DFT results

Cd2SSe in R3m by PBE0@PBE => calculated energy band gap 2.3 eV
MgCoO2 in Pmn2_1, no. 31, (100) face, 4.9 Å film by PBE0 (remark: not the ground state) => calculated energy band gap 3.6 eV
θ-Al2Cu, (100) face, 8.9 Å film by LDA => calculated energy band gap 0.0 eV [expt.: bulk Al2Cu (Al2Cu type, I4/mcm): band gap = 0 eV (a metal, no gap)]
lithium thiogermanate in Cmcm, no. 63 by rSCAN => calculated energy band gap 2.4 eV [expt.: Li4GeS4 (orthorhombic, Pnma): band gap = 4.13 eV]
cubic aluminum nitride in F-43m, no. 216, (110) face, 7.7 Å film by HSE06@PBE => calculated energy band gap 3.6 eV [expt.: bulk AlN (zincblende, F-43m): band gap = 5.34 eV]
FeOCl-type zirconium nitride bromide, sheet, 3 layers by PBE+D3(BJ) => calculated energy band gap 1.8 eV
KCrSbAsS7 in P1, no. 1 by PBEsol => calculated energy band gap 0.4 eV
ThAl2 in P6/mmm, no. 191, (11-20) face, 4.4 Å film by r²SCAN+rVV10 => calculated energy band gap 0.0 eV
Sn2S3Se in Pmn21, sheet, 2 layers by HSE06@PBE => calculated energy band gap 1.7 eV
monoclinic cobalt diarsenide, (010) face, 8.7 Å film by PBEsol => calculated energy band gap 0.0 eV [expt.: bulk CoAs2 (P21/c): band gap = 0.35 eV (thermal gap, approximate)]
Fe in Fm-3m by PBE (remark: doubtful) => calculated energy band gap 0.0 eV [expt.: Fe (Im-3m): band gap = 0 eV (a metal, no gap)]
SiO2 in C2221, (110) surface, 13.0 Å film by PBE => calculated energy band gap 1.8 eV [expt.: bulk SiO2 (phase not stated): band gap = 9.0 eV (indirect)]
Na3S2O in P3 by r2SCAN => calculated energy band gap 1.6 eV
CaPtGa in Pnma, (010) surface, 4.4 Å film by PBEsol => calculated energy band gap 0.0 eV
scheelite-type PWO in I4_1/a, no. 88 by LDA => calculated energy band gap 2.9 eV [expt.: band gap = 3.9 eV (scheelite)]
W2ReMoO8, sheet by PBE => calculated energy band gap 0.0 eV